Simulation summary

Task: estimate the BEEF-vdW result for the (101) surface plane of Sc₄ZrN₄ (I4/m, no. 87) (11.4 Å thick layer) (remark: doubtful: it includes the strain energy of another functional's geometry).
Answer: E_surf 1.87 J m⁻²

Task: estimate the GW (G0W0 from PBEsol) result for SrHfO₃ (R3̄, no. 148).
Answer: calculated widest gap in the density of states around EF 6.037 eV and calculated electronic gap between occupied and empty levels 6.037 eV
Measurements on SrHfO3 (cubic perovskite, Pm-3m) find a band gap of 6.1 eV.

Q: What does LDA give for the (110) surface plane of MgMnRhPt (F4̄3m, no. 216) (4.3 Å thick layer) (remark: doubtful: it includes the strain energy of another functional's geometry)?
A: The E_surf is 1.83 J m⁻².

Task: estimate the PET-OMat-S (machine-learned potential) result for a neutral Ge vacancy (site 2 of 6) in Sn2SiGe3 (P1) (24-atom cell, from the pure elements).
Answer: ΔEf 2.02 eV

Q: What does PBEsol give for the (100) surface plane of LaAg₅Zn₇ (C2, no. 5) (13.7 Å thick layer)?
A: The E_surf is 1.17 J m⁻².

Task: estimate the r²SCAN+D3(BJ) result for a neutral Pd-on-Cu antisite (next to 2 Cu and 10 Pd) in Pd13Cu3 (Amm2) (32-atom cell).
Answer: N(E) within ~0.4 eV of EF 1.415 states/eV per atom

Task: estimate the r2SCAN result for a Ge dopant on a Sb site (Ge_{Sb}) (site 2 of 4) in In₃Ga₂PSb₄ (R3m, no. 160) (sublattice concentration 1/16).
Answer: cell parameter a 4.394 Å, cell parameter along the c axis 54.68 Å, avg. dopant–NN distance (4 neighbors) 2.529 Å and volumetric strain based on volume per atom -1.446 %

Task: estimate the BEEF-vdW result for an Au dopant on a Pd site (Au_{Pd}) in PdSn₅ (Fmmm, no. 69) (sublattice concentration 1/4) (remark: doubtful: it includes the strain energy of another functional's geometry).
Answer: substitution energy 0.77 eV